Calculated properties

According to r²SCAN, BeZnTe2 [P-4m2] (remark: doubtful: two programs disagree under PBEsol) has a κ<sub>l</sub>,avg (300 K) of 19.84 W m-1 K-1, a lattice thermal conductivity perpendicular to the c axis at 300 K of 21.05 W m-1 K-1 and an isotropic average of the lattice thermal conductivity tensor at 300 K in the absence of isotopic disorder of 21.86 W m-1 K-1.